ordered Ga0.8Al0.2N (P-4m2, no. 115) / r2SCAN+rVV10 / net magnetic moment: 0.00 μB per atom